Computed values

SiOCN glass (H atomic fraction 11%, model stoichiometry Si<sub>40</sub>O<sub>40</sub>N<sub>18</sub>C<sub>10</sub>H<sub>14</sub>), reaction Si-O + HF → Si-F + H-O of one molecule with one Si-O bond, for one 1.63 Å Si–O bond chosen for its low-energy transition state, attacked Si coordinated by 4 O, leaving O by 2 Si, Si–O–Si angle 144° / transition-state theory on r2SCAN+rVV10 (remark: not checked against measurements; the glass is a bond-switching model; may be several orders of magnitude too high; no tunnelling or back reaction) / lg k at 25 °C (rate constant k in s⁻¹, reactant molecule already beside the bond) -0.2 / base-10 logarithm of the per-bond reaction rate in s⁻¹ under equilibrium with the gas phase (p = 1 bar, T = 25 °C) -0.2
clean Mo(110), C atom (bonded to 4 C) of intact adsorbed tBuCOOH, coverage 0.89 × 10¹⁴ cm⁻² / r2SCAN ΔSCF on r2SCAN+rVV10 geometries (remark: its lab check passed, but had no case like this) / C 1s BE (vs. E<sub>F</sub>, one-point calibration to experiment) 285.40 eV
elementary step AlI3* + RhCl3* → AlClI3* + RhCl2* on Al/Rh-terminated RhAl(110) / r2SCAN+rVV10//rev-vdW-DF2 (remark: the same calculation in rev-vdW-DF2 missed its lab check; close to its periodic image, so may depend on the cell's size; further bonds break past the saddle) / activation barrier with respect to the separately adsorbed reactants 0.28 eV
a-InZnO (In:Zn = 1:1), O atom (neighbours Zn at 1.93 Å (which has 4 O), Zn at 1.96 Å (4 O), Zn at 2.01 Å (4 O), In at 2.22 Å (6 O)), defect-free quenched configuration #3 / DFT-r2SCAN (remark: not checked against measurements; a learned potential made the glass) / ΔE<sub>B</sub>(O 1s, initial state) with respect to the pristine-film O average -0.21 eV